Calculated properties

Task: estimate the r2SCAN+rVV10 result for the reaction O-H* + Hf(NMe2)4 → O-Hf(NMe2)3* + HNMe2 (Hf(NMe2)4 = tetrakis(dimethylamido)hafnium) at a full inhibitor layer of hexanethiol (bound by HexSH + OH* → C6H13S* + H2O; 4.2 per nm²), less one molecule per cell, on OH-terminated amorphous HfO$_2$ (6.7 OH nm⁻²) (1.19 nm² cell) (remark: not checked against measurements; one patch of a glass that a learned potential made; the top may be a constrained point on the way into the layer).
Answer: E$_{TS}$ relative to the separated reactants 0.74 eV and shift of the transition-state energy by the inhibitor, inhibited less uninhibited surface, each at its best site 2.79 eV